Task: estimate the PBEsol result for KOH·2H₂O (space group P4mm).
Answer: formation enthalpy -1.25 eV/atom
As measured, KOH(H2O)2 (phase not stated) has a formation enthalpy of -251.2 kcal/mol (298.15 K).

Task: estimate the r²SCAN result for Bi2 I1 O4 Y1 (space group P4/mmm).
Answer: incompressibility 73 GPa